{"formula": "TiNiAgAl", "sg": "F-43m", "xc": "HSE12s", "remark": "without LO-TO splitting", "highest phonon wavenumber at q = 0 (without LO–TO splitting) [cm⁻¹]": 335}
{"formula": "NaMgSbCl6", "sg": "P312", "xc": "PBEsol", "remark": "without LO-TO splitting", "highest phonon wavenumber at q = 0 (without LO–TO splitting) [cm⁻¹]": 288}